- perovskite RbTaO3, stress-free, space group Amm2, pseudocubic axes a ≤ b ≤ c, single domain at 0 K and fixed strain: DFT-PBEsol (remark: the same calculation in r2SCAN+rVV10 missed its lab check; a very soft mode makes the permittivity uncertain along one axis; functionals disagree over twofold along one direction; functionals disagree on whether it's polar; the cell is polar, so this may be a frozen ferroelectric's response; its symmetry isn't settled; one mode may be slightly unstable; the soft mode is very sensitive to the pseudopotentials) ε_a(0) 12030, ε_b(0) 84.3, static dielectric constant along c 79.6
- amorphous HfO2 surface with an OH density of 6.7 nm⁻², pyrrole adsorbed, 1.19 nm² of surface per supercell: transition-state theory on HSE06-D3(BJ)//r2SCAN+rVV10 (remark: not checked against measurements; one patch of a glass that a learned potential made) molecular desorption activation energy from the local Arrhenius slope at 250 °C 0.84 eV, lg(k_des/s⁻¹), molecular desorption, T = 150 °C 6.6, lg(k_des/s⁻¹), molecular desorption, T = 250 °C 8.5, lg(k_des/s⁻¹), molecular desorption, T = 350 °C 9.8, lg(k_des/s⁻¹), molecular desorption, T = 450 °C 10.7
- Ti_5 on bare Si(100)-p(2×2) featuring buckled surface dimers, no passivation, minimum-energy configuration found, non-reacted with the surface: rev-vdW-DF2 (remark: the same calculation in r2SCAN+rVV10 missed its lab check; an atom lies within the surface; a larger cell may hold a lower, longer shape; rests on an intact structure that is metastable against reacting with the surface; the flat form isn't level) −E_form per atom of the adsorbed cluster, relative to isolated adatoms (positive = stable) -0.09 eV, formation energy per metal atom (reference: bulk metal) 0.06 eV, mean adsorption energy per atom relative to free atoms (positive = exothermic) 5.32 eV, dissociation energy into adsorbed 3-atom and 2-atom clusters 1.15 eV
- gaseous bis(bis(trimethylsilyl)amido)tin (Sn(hmds)2), Si atom (bonded to N and 3 C; one of 4 alike), isolated-molecule calculation: RPBE ΔSCF on r2SCAN+rVV10 geometries Si 2p3/2 photoelectron peak position on a vacuum-referenced binding-energy scale calibrated with one experimental line 105.48 eV, XPS chemical shift of Si 2p3/2 vs. Si bonded to 4 H in SiH4(g) -1.62 eV
- PH* + * → H* + P* on Si-terminated tetragonal MoSi2(112), with * a surface site: harmonic transition-state theory on r2SCAN+rVV10//rev-vdW-DF2 (remark: the same calculation in rev-vdW-DF2 missed its lab check on barriers; the surface itself rearranges; the barrier may be too low, as DFT didn't follow the whole path) log10(k_1/s⁻¹), forward step, T = 200 °C 11.5, log10(k_1/s⁻¹), forward step, T = 300 °C 11.7, log10(k_1/s⁻¹), forward step, T = 400 °C 11.9, log10 of the reverse rate coefficient in s⁻¹ per surface site at 300 °C, for unit coverages of the reacting species 4.5
- the reaction AlHI* → AlH* + I* on Cu(111): rev-vdW-DF2 transition-state Al–I bond length for the bond being broken 3.27 Å, modulus of the imaginary harmonic frequency of the transition structure on a rigid slab 35 cm-1, net atomic Bader charges summed over the adsorbate in the transition state 0.62 e, E_ZPE(TS) − E_ZPE(IS) 0.00 eV
- Ba + Ir system (two neutral atoms in free space), ΔE = E_pair − ΣE_atom, lowest electronic state identified: scalar-relativistic CCSD(T) (remark: not checked against measurements; lacks spin-orbit coupling, which matters here) energy relative to the separated atoms at R = 1.2 Å 130.5 eV, energy relative to the separated atoms at R = 1.3 Å 80.90 eV, energy relative to the separated atoms at R = 1.4 Å 49.45 eV, energy relative to the separated atoms at R = 1.5 Å 29.33 eV, energy relative to the separated atoms at R = 1.6 Å 16.42 eV, energy relative to the separated atoms at R = 1.8 Å 3.084 eV
- H2O2 adsorbed on the clean Si-Co-Si-terminated CoSi2(111) surface, coverage 0.91 per nm², reacted: split into OH (on Si) and OH (on Co and Si), 1 O-O bond opened: RPBE (remark: not checked against measurements; other products may be lower) E_ads for reactive adsorption from the gas phase (negative if exothermic) -4.55 eV
- gaseous Ga2(C11H24Te2)Cl6 (C11H24Te2 has SMILES CC(C)(C)[Te]CCC[Te]C(C)(C)C), from the crystal with space group P-1, 2 formula units per primitive cell: rev-vdW-DF2 dipole moment 1.91 D, lowest harmonic wavenumber 14 cm-1, mean Ga-Cl bond length 2.183 Å, mean Ga-Te bond length 2.704 Å
- the reaction Ru(CH2CHCH2)2(cod)(g) + 3 CH3CH(CH3)OH(g) → Ru(s) + 3 CH3C(CH3)O(g) + 14/3 CH3CHCH2(g), cod: 1,5-cyclooctadiene: ωB97M-V with measured sublimation enthalpies (remark: this method missed its lab check) ΔH_298K for the reaction -0.06 eV
- bare TiN(100) slab, tricarbonyl(cycloheptatriene)molybdenum adsorbed on a full inhibitor layer of butanethiol (bound by BuSH → C4H9S* + ½ H2; 5.6 per nm²), less one molecule per cell,, 1.78 nm² of surface per supercell: r2SCAN+rVV10 (remark: the reference layer relaxed to a lower form) min. d(H···H) between adsorbate and inhibitor 2.17 Å, elevation of the precursor's Mo above the highest non-hydrogen atom of the undisturbed layer 2.8 Å, Q_Bader(adsorbate) 0.00 e
- surface dissociation step Al(CH3)2Cl2* + * → Al(CH3)2Cl* + Cl* on Al/Sc-terminated Al3Sc(111): optB88-vdW//rev-vdW-DF2 (remark: this method puts whole depositions too far uphill) ΔE_rxn (species adsorbed separately) -0.31 eV